Computed values

1. crystal of ZnTe grown at anion share 0.35 and a temperature of 750 °C, with arsenic doping of 10^19.5 per cm³: VASP (PBEsol) log10 hole carrier concentration (cm-3) 19.50, acceptor level measured from the valence-band edge 0.0447 eV, base-10 logarithm of the compensating charge per cubic centimeter 13.07, supersaturation expressed as a chemical potential difference -0.273 eV
2. WS₂ grown in a hydrogen ambient (10^−4 bar, 1100 °C, anion share 1) with Nb at a doping level of 10^20.7 cm⁻³ and given a post-growth anneal at 600 °C: VASP (PBEsol with hybrid band edges) (remark: hydrogen from H2 or its compound with the anion, whichever gives it the lower chemical potential) log10 hole carrier concentration (cm-3) 20.70, acceptor level measured from the valence-band edge 0.186 eV, supersaturation expressed as a chemical potential difference 0.197 eV
3. crystal of BP grown at anion share 0.5 and a temperature of 1100 °C, with beryllium doping of 10^17 per cm³: HSE with 25% exact exchange (33% in cubic BN) log10 hole carrier concentration (cm-3) 16.92
4. annealed Ga-doped Ge (Ga content 10^19.91 cm⁻³, growth temperature 760 °C, hydrogen pressure during growth 10^−1 bar, annealing temperature 300 °C): HSE (25% exact exchange in Si, 33% in Ge) defect energies with mass action log10 hole carrier concentration (cm-3) 19.91, supersaturation expressed as a chemical potential difference -0.440 eV
5. GaAs, doped with 10^17 cm⁻³ Be, grown at 1000 °C with anion share 0.6: HSE (33% exact exchange) defect energies in mass action log10 hole carrier concentration (cm-3) 16.98, supersaturation expressed as a chemical potential difference -1.58 eV
6. crystal of InAs grown at anion share 1 and a temperature of 900 °C, with zinc doping of 10^20 per cm³: VASP (PBEsol with hybrid band edges) log10 hole carrier concentration (cm-3) 19.64, log₁₀ solid solubility (cm⁻³) 20.21, supersaturation expressed as a chemical potential difference -0.0432 eV
7. GaP with 47% InP, doped with 10^18.8 cm⁻³ Mg and 10^18.6 cm⁻³ Te, grown at 1000 °C with anion share 0.77 and 10^−4 bar of hydrogen, annealed at 600 °C: our DFT code (r2SCAN) log10 hole carrier concentration (cm-3) 18.37, log₁₀ solid solubility (cm⁻³) 19.44, supersaturation expressed as a chemical potential difference -0.147 eV
8. Zn- and Cd-doped CuI (N_Zn = 10^15.1 cm⁻³, N_Cd = 10^15 cm⁻³, T_growth = 350 °C, anion share = 1): HSE (33% exact exchange) defect energies in mass action log10 hole carrier concentration (cm-3) 20.75
9. SiC (polytype 4H, dopant Al, dopant concentration 10^18.65/cm³, growth temp. 1600 °C, anion share 0.7): HSE06 defect energies in mass action log10 hole carrier concentration (cm-3) 17.53, base-10 logarithm of the compensating charge per cubic centimeter 13.91, supersaturation expressed as a chemical potential difference -0.531 eV
10. crystal of SnS grown at anion share 1 and a temperature of 400 °C, with sodium doping of 10^16 per cm³: our DFT code (r2SCAN) log10 hole carrier concentration (cm-3) 19.78, log₁₀ solid solubility (cm⁻³) 20.31, supersaturation expressed as a chemical potential difference -0.697 eV
11. crystal of AlSb grown at anion share 0.8 and a temperature of 900 °C, with zinc doping of 10^19.95 per cm³: our DFT code (r2SCAN) log10 hole carrier concentration (cm-3) 19.95, acceptor level measured from the valence-band edge 0.0334 eV, supersaturation expressed as a chemical potential difference -0.449 eV
12. 500 °C-annealed MoS₂ with a WS₂ content of 10% and tantalum doping of 10^20.2 cm⁻³ (growth conditions: 1100 °C, anion share 0.75, 10^−2 bar hydrogen): our DFT code (r2SCAN) (remark: hydrogen from H2 or its compound with the anion, whichever gives it the lower chemical potential) log10 hole carrier concentration (cm-3) 20.20, acceptor level measured from the valence-band edge 0.0992 eV, log₁₀ solid solubility (cm⁻³) 20.86, supersaturation expressed as a chemical potential difference -0.462 eV
13. crystal of MoS₂ grown at anion share 1 and a temperature of 675 °C, with phosphorus doping of 10^20 per cm³: VASP (PBEsol) log10 hole carrier concentration (cm-3) 10.70, acceptor level measured from the valence-band edge 0.0980 eV, log₁₀ solid solubility (cm⁻³) 11.99, supersaturation expressed as a chemical potential difference 1.48 eV
14. 350 °C-annealed AlSb with a GaSb content of 4% and zinc doping of 10^18.5 cm⁻³ (growth conditions: 530 °C, anion share 0.5, 10^−3 bar hydrogen): VASP (PBEsol) log10 hole carrier concentration (cm-3) 18.50, acceptor level measured from the valence-band edge 0.0295 eV, base-10 logarithm of the compensating charge per cubic centimeter 12.62, supersaturation expressed as a chemical potential difference -0.550 eV
15. 400 °C-annealed GaAs with an AlAs content of 25% and beryllium doping of 10^18.35 cm⁻³ (growth conditions: 400 °C, anion share 1, 10^−1 bar hydrogen): VASP (PBEsol) log10 hole carrier concentration (cm-3) 18.26, supersaturation expressed as a chemical potential difference -0.343 eV
16. crystal of CuAlO₂ with magnesium doping of 10^20.1 per cm³, thermally annealed at 500 °C following 650 °C growth at anion share 1 and copper share 0.5 under hydrogen at 10^−2 bar: HSE06 defect energies in mass-action equilibrium (remark: hydrogen from H2 or its compound with the anion, whichever gives it the lower chemical potential) log10 hole carrier concentration (cm-3) 17.28, log₁₀ solid solubility (cm⁻³) 18.35, supersaturation expressed as a chemical potential difference 0.467 eV